DFT results

- AlN(10-10) with each topmost Al capped by one NH2 and each topmost N by one H, etch step *Al + *NH2 + HF(g) + NH3(g) → *Al-F + NH3(g) + NH3(g) (HF turning NH2 into NH3, with NH3 as the proton's relay), lateral cell size: 0.93 nm²: r2SCAN+rVV10 Al-F distance in the product between the atoms that were meant to bond 3.46 Å